DFT-r2SCAN predicts that ScFeSb (F-43m) has a crystal density of 6.08 g cm⁻³, an energy above the lowest-energy combination of other phases of 340 meV atom⁻¹, a cohesive energy of 4.15 eV per atom and a total density of states (TDOS) at EF of 0.39 per eV per atom.

r2SCAN+rVV10 predicts that K3Pd4Bi4 (Pm) has a crystal density of 7.11 g cm⁻³, an energy above the lowest-energy combination of other phases of 85 meV atom⁻¹, a cohesive energy of 3.11 eV per atom and a total density of states (TDOS) at EF of 0.30 per eV per atom.

DFT-r2SCAN predicts that cubic Laves phase LuAl2 (Fd-3m) has a crystal density of 6.65 g cm⁻³, an energy above the lowest-energy combination of other phases of -87 meV atom⁻¹, a cohesive energy of 4.38 eV per atom and a total density of states (TDOS) at EF of 0.56 per eV per atom. Experiment gives LuAl2 (Fd-3m) a density of 6.552 g/cm³ (X-ray density).

DFT-r2SCAN gives CsCo2TaSe6 (P-31m) a crystal density of 5.37 g cm⁻³, an energy above the lowest-energy combination of other phases of 46 meV atom⁻¹ and a cohesive energy of 4.04 eV per atom.

r2SCAN+rVV10 predicts that B2SO6 (Fdd2) has a crystal density of 2.83 g cm⁻³ and a cohesive energy of 5.58 eV per atom.

r2SCAN+rVV10 predicts that CsGe2F7 (P2) has a crystal density of 3.76 g cm⁻³, an energy above the lowest-energy combination of other phases of 92 meV atom⁻¹ and a cohesive energy of 4.14 eV per atom.

DFT-r2SCAN predicts that RbReSiN4 (P63) has a crystal density of 4.84 g cm⁻³, an energy above the lowest-energy combination of other phases of 17 meV atom⁻¹ and a cohesive energy of 5.21 eV per atom.

DFT-r2SCAN gives LuSbTe (P4/nmm) a crystal density of 8.65 g cm⁻³, an energy above the lowest-energy combination of other phases of 32 meV atom⁻¹, a cohesive energy of 4.15 eV per atom and a total density of states (TDOS) at EF of 0.16 per eV per atom.

DFT-r2SCAN gives CsKMo2S6 (P1) a crystal density of 3.24 g cm⁻³, an energy above the lowest-energy combination of other phases of 91 meV atom⁻¹ and a cohesive energy of 4.06 eV per atom.

r2SCAN+rVV10 predicts that PdP4S6 (F-43m) has a crystal density of 2.59 g cm⁻³ and a cohesive energy of 3.63 eV per atom.

DFT-r2SCAN gives Li2CdSb (F-43m) a crystal density of 4.80 g cm⁻³, an energy above the lowest-energy combination of other phases of 281 meV atom⁻¹, a cohesive energy of 1.96 eV per atom and a total density of states (TDOS) at EF of 0.68 per eV per atom.

r2SCAN+rVV10 predicts that Be3Ti2N4 (P-6m2) has a crystal density of 4.09 g cm⁻³, an energy above the lowest-energy combination of other phases of 123 meV atom⁻¹, a cohesive energy of 6.00 eV per atom and a total density of states (TDOS) at EF of 0.20 per eV per atom.

DFT-r2SCAN gives Pa2CN2 (P-3m1) a crystal density of 11.25 g cm⁻³, an energy above the lowest-energy combination of other phases of 9 meV atom⁻¹ and a cohesive energy of 7.44 eV per atom.

DFT-r2SCAN gives Sc2TlC (P63/mmc) a crystal density of 6.82 g cm⁻³, an energy above the lowest-energy combination of other phases of -3 meV atom⁻¹, a cohesive energy of 5.08 eV per atom and a total density of states (TDOS) at EF of 0.24 per eV per atom.

r2SCAN+rVV10 predicts that IGZO (R3m) has a crystal density of 6.45 g cm⁻³, an energy above the lowest-energy combination of other phases of 24 meV atom⁻¹ and a cohesive energy of 4.61 eV per atom. Experiment gives ZnInGaO4 (amorphous) a density of 5.9 g/cm³ (film, X-ray reflectivity).

DFT-r2SCAN predicts that osmium diantimonide (I4/mcm) has a crystal density of 11.76 g cm⁻³, an energy above the lowest-energy combination of other phases of 411 meV atom⁻¹, a cohesive energy of 4.05 eV per atom and a total density of states (TDOS) at EF of 0.45 per eV per atom. As measured, OsSb2 (loellingite, Pnnm) has a density of 11.45 g/cm³.

r2SCAN+rVV10 predicts that AgAuTe4 (P2/c) has a crystal density of 7.96 g cm⁻³, an energy above the lowest-energy combination of other phases of -20 meV atom⁻¹, a cohesive energy of 2.91 eV per atom and a total density of states (TDOS) at EF of 0.04 per eV per atom. Measurements on AgAuTe4 (P2/c) find a density of 8.1 g/cm³.

r2SCAN+rVV10 gives BaAg2GeS4 (I-42m) a crystal density of 4.95 g cm⁻³, an energy above the lowest-energy combination of other phases of -31 meV atom⁻¹ and a cohesive energy of 4.05 eV per atom. Experimentally, it has a density of 4.898 g/cm³ (tetragonal, calculated from X-ray cell).

DFT-r2SCAN predicts that Pb2SiSe4 (P2/c) has a crystal density of 5.54 g cm⁻³, an energy above the lowest-energy combination of other phases of 72 meV atom⁻¹ and a cohesive energy of 3.48 eV per atom.

DFT-r2SCAN gives Li4PdHg2Cd (R3m) a crystal density of 7.80 g cm⁻³, an energy above the lowest-energy combination of other phases of 32 meV atom⁻¹, a cohesive energy of 1.90 eV per atom and a total density of states (TDOS) at EF of 0.34 per eV per atom.

DFT-r2SCAN predicts that ScAlGe (Cmcm) has a crystal density of 4.48 g cm⁻³, an energy above the lowest-energy combination of other phases of -23 meV atom⁻¹, a cohesive energy of 4.47 eV per atom and a total density of states (TDOS) at EF of 0.31 per eV per atom.

DFT-PBEsol gives PbSnF6 (R-3) a crystal density of 6.76 g cm⁻³.

r2SCAN+rVV10 predicts that CsSiPTe (P21/c) has a crystal density of 4.33 g cm⁻³, an energy above the lowest-energy combination of other phases of 118 meV atom⁻¹ and a cohesive energy of 3.46 eV per atom.

DFT-r2SCAN gives ThTaN3 (R3c) a crystal density of 11.39 g cm⁻³, an energy above the lowest-energy combination of other phases of 12 meV atom⁻¹ and a cohesive energy of 7.35 eV per atom.

DFT-r2SCAN predicts that Li2Ga2Te3S (C2) has a crystal density of 4.33 g cm⁻³, an energy above the lowest-energy combination of other phases of 19 meV atom⁻¹ and a cohesive energy of 3.16 eV per atom.

r2SCAN+rVV10 predicts that CaSnTe2 (Pm) has a crystal density of 5.35 g cm⁻³, an energy above the lowest-energy combination of other phases of 10 meV atom⁻¹ and a cohesive energy of 3.77 eV per atom.

r2SCAN+rVV10 gives caesium iodate (R3m) a crystal density of 5.18 g cm⁻³, an energy above the lowest-energy combination of other phases of -89 meV atom⁻¹ and a cohesive energy of 3.25 eV per atom. Experiment gives CsIO3 (phase not stated) a density of 4.934 g/cm³ (293 K).

DFT-r2SCAN gives Rh6PbGeAs3 (P-6m2) a crystal density of 10.80 g cm⁻³, a cohesive energy of 4.82 eV per atom and a total density of states (TDOS) at EF of 0.454 per eV per atom.

r2SCAN+D4 predicts that CdAs (Pbca) has a crystal density of 6.59 g cm⁻³ and an energy above the lowest-energy combination of other phases of 2 meV atom⁻¹. Measurements on it find a density of 6.63 g/cm³ (orthorhombic).

optB86b-vdW gives bismuth thiochloride (P21/m) a crystal density of 5.41 g cm⁻³. In experiments on BiSCl (Pnma), the density is 6.04 g/cm³ (298 K, X-ray).

DFT-r2SCAN predicts that Pt5CdSb (P4/mmm) has a crystal density of 16.46 g cm⁻³, an energy above the lowest-energy combination of other phases of -24 meV atom⁻¹, a cohesive energy of 4.89 eV per atom and a total density of states (TDOS) at EF of 0.37 per eV per atom.

r2SCAN+rVV10 gives Ni2SbTe2 (R-3m) a crystal density of 7.97 g cm⁻³, an energy above the lowest-energy combination of other phases of 180 meV atom⁻¹, a cohesive energy of 3.63 eV per atom and a total density of states (TDOS) at EF of 0.75 per eV per atom.